First-principles data

* Hf3ZrC4 [P4/mmm], Ta_Hf (site 1 of 2), 1 in 12: OFR2 density of states within about 0.4 eV of the Fermi level 0.149 states/eV per atom
* sodium permanganate (NaMnO4) [P21/c], V_Na[0], 24-atom cell: B3LYP theoretical gap between filled and empty levels 1.655 eV, net spin moment of the cell 1 μB, largest spin moment on one atom 0.385 μB
* TiTa6W [Pm-3], Mo_W, 1 in 4: r2SCAN lattice constant a 5.231 Å, mean distance from the doped site to its 12 nearest neighbours 2.922 Å, change in volume per atom -0.044 %
* In4AlP2As3 [Imm2], neutral P vacancy (next to 4 In), 30-atom cell: r2SCAN mean outward shift of the defect site's first shell of neighbours -0.267 Å, largest shift of a host atom 0.314 Å